Calculated properties

ScIn3N4 in P-43m by DFT (LDA) => formation energy referenced to the F4̄3m phases of ScN and InN 5.944 meV per atom